At the DFT-LDA level, an indium atom occupying a gallium lattice site (In<sub>Ga</sub>) (site 3 of 4) in Ga<sub>4</sub>SbAs<sub>3</sub> (P3m1, No. 156) (1 out of 16) shows a theoretical E<sub>LUMO</sub> − E<sub>HOMO</sub> of 0.000 eV.
At the AM05 level, Sn<sub>2</sub>Si<sub>5</sub>Ge<sub>7</sub> (Cm, No. 8) shows a theoretical E<sub>LUMO</sub> − E<sub>HOMO</sub> of 0.000 eV.
At the AM05 level, a tin atom occupying an indium lattice site (Sn<sub>In</sub>) (site 1 of 6) in In<sub>6</sub>PAs<sub>3</sub>Sb<sub>2</sub> (P3m1, No. 156) (1 out of 18) shows a theoretical E<sub>LUMO</sub> − E<sub>HOMO</sub> of 0.000 eV.
At the DFT-LDA level, a phosphorus atom occupying a selenium lattice site (P<sub>Se</sub>) (site 3 of 4) in Hf<sub>3</sub>ZrSe<sub>8</sub> (P-3m1, No. 164) (1 out of 24) shows a theoretical E<sub>LUMO</sub> − E<sub>HOMO</sub> of 0.000 eV.
At the DFT (PBE) level, a neutral aluminum self-interstitial (Al<sub>i</sub>) in Ga<sub>2</sub>AlNAs<sub>2</sub> (Pm, No. 6) (cell size N<sub>atoms</sub> = 24) shows a theoretical E<sub>LUMO</sub> − E<sub>HOMO</sub> of 0.000 eV.
According to PBEsol+D3(BJ), a neutral vacant cadmium site (Vac<sub>Cd</sub>) in rock-salt CdS (cell size N<sub>atoms</sub> = 32) has a theoretical E<sub>LUMO</sub> − E<sub>HOMO</sub> of 0.000 eV.
According to HSEsol, a vanadium atom occupying a hafnium lattice site in scheelite HfGeO<sub>4</sub> (1 out of 4) has a theoretical E<sub>LUMO</sub> − E<sub>HOMO</sub> of 2.852 eV, a cell spin magnetic moment of 1 μB and a largest atomic spin magnetic moment of 1.058 μB.
According to HSE03, rhombohedral FeF<sub>3</sub> (remark: not the ground state; doubtful) has a theoretical E<sub>LUMO</sub> − E<sub>HOMO</sub> of 3.559 eV and a largest atomic spin magnetic moment of 4.401 μB. In the lab, it shows an ordered moment of 4.45 μB (rhombohedral, for Fe, neutron diffraction).
At the HSEsol level, a neutral vacant tellurium site (Vac<sub>Te</sub>) in ReSTe (I-4m2, No. 119) (cell size N<sub>atoms</sub> = 24) shows a theoretical E<sub>LUMO</sub> − E<sub>HOMO</sub> of 0.000 eV.
According to HSE06@PBE, a ruthenium atom occupying a tantalum lattice site (Ru<sub>Ta</sub>) in orthorhombic LaTaO<sub>4</sub> (1 out of 4) has a theoretical E<sub>LUMO</sub> − E<sub>HOMO</sub> of 2.394 eV, a cell spin magnetic moment of 3 μB and a largest atomic spin magnetic moment of 1.887 μB.
At the DFT (PBEsol) level, a silicon atom occupying a phosphorus lattice site (Si<sub>P</sub>) in InAlPSb (P3m1, No. 156) (Si doping level: 25%) shows a theoretical E<sub>LUMO</sub> − E<sub>HOMO</sub> of 0.000 eV.
At the DFT (PBE) level, antiperovskite Ca<sub>3</sub>SnO shows a theoretical E<sub>LUMO</sub> − E<sub>HOMO</sub> of 0.000 eV.
At the DFT (PBEsol) level, graphite (C) (P63/mmc) (under +3% of biaxial strain in the (0001) plane) shows a theoretical E<sub>LUMO</sub> − E<sub>HOMO</sub> of 0.000 eV.
At the PBE+D3(BJ) level, a tin atom occupying an indium lattice site (Sn<sub>In</sub>) (next to 3 P and 1 Sb) in In<sub>4</sub>P<sub>2</sub>AsSb (R3m, No. 160) (Sn doping level: 6.25%) shows a theoretical E<sub>LUMO</sub> − E<sub>HOMO</sub> of 0.000 eV.
At the rev-vdW-DF2 level, WMoO6 (P4mm) shows a theoretical E<sub>LUMO</sub> − E<sub>HOMO</sub> of 0.131 eV.
At the DFT-LDA level, In substituting for Ge (site 4 of 5) in Ge5Si3 (P3m1) (1 in 20) shows a theoretical E<sub>LUMO</sub> − E<sub>HOMO</sub> of 0.000 eV.
At the DFT-LDA level, a tungsten atom occupying a molybdenum lattice site (W<sub>Mo</sub>) in KMo<sub>3</sub>S<sub>3</sub> (P6<sub>3</sub>/m, No. 176) (W doping level: 8.33%) shows a theoretical E<sub>LUMO</sub> − E<sub>HOMO</sub> of 0.000 eV.
At the DFT (PBEsol) level, Mg4SnGe (P4/mmm) shows a theoretical E<sub>LUMO</sub> − E<sub>HOMO</sub> of 0.000 eV.
At the r²SCAN+rVV10+SOC level, a boron atom occupying a silicon lattice site (B<sub>Si</sub>) (next to 4 Si) in SnSi<sub>7</sub> (P-43m, No. 215) (1 out of 28) shows a theoretical E<sub>LUMO</sub> − E<sub>HOMO</sub> of 0.000 eV.
At the RPBE level, a gold atom occupying a platinum lattice site (Au<sub>Pt</sub>) in Na<sub>2</sub>Pt (Cmcm, No. 63) (+1.5% biaxial strain in the (10-10) plane, 1/8 doping) shows a theoretical E<sub>LUMO</sub> − E<sub>HOMO</sub> of 0.000 eV.
At the vdW-DF2 level, 4H-Ge shows a theoretical E<sub>LUMO</sub> − E<sub>HOMO</sub> of 0.000 eV.
At the RPBE level, MoSnSi (P3<sub>2</sub>12, No. 153) shows a theoretical E<sub>LUMO</sub> − E<sub>HOMO</sub> of 0.182 eV.
At the PBE+D3(BJ) level, a neutral S vacancy (site 3 of 3) in WMo3S3Se5 (P3m1) (36-atom cell) shows a theoretical E<sub>LUMO</sub> − E<sub>HOMO</sub> of 0.045 eV.
According to DFT-LDA, Ni substituting for Co in CoSb3 (Im-3) (12.5% Ni) has a theoretical E<sub>LUMO</sub> − E<sub>HOMO</sub> of 0.000 eV.